DFT results

## Ru in P6_3/mmc, No. 194, C-Cl pair, with C interstitial and Cl substituting off-center for Ru,, supercell size: 96 sites
RPBE on rescaled r2SCAN geometries results
remark: not checked against measurements; may include binding to the vacancy beside Cl; the interaction reaches far, so further shells and periodic images may matter; only an order of magnitude, with no vibrational entropy
equilibrium log₁₀[c_pair/(c1 c2)] in dilute solution at 100 °C (c1 and c2 for unpaired atoms, all concentrations per host atom): 6.9
equilibrium log₁₀[c_pair/(c1 c2)] in dilute solution at 400 °C (c1 and c2 for unpaired atoms, all concentrations per host atom): 4.1

## NiSi in Pnma, O-O pair (O off-centre on a vacant Ni site), MnP type structure, 96-site supercell
r²SCAN results
remark: not checked against measurements; may include binding to the vacancy beside O; the two sharing one site, which wasn't tried, may be lower; only an order of magnitude, with no vibrational entropy
equilibrium log₁₀[c_pair/(c1 c2)] in dilute solution at 100 °C (c1 and c2 for unpaired atoms, all concentrations per host atom): 22.7
equilibrium log₁₀[c_pair/(c1 c2)] in dilute solution at 400 °C (c1 and c2 for unpaired atoms, all concentrations per host atom): 12.8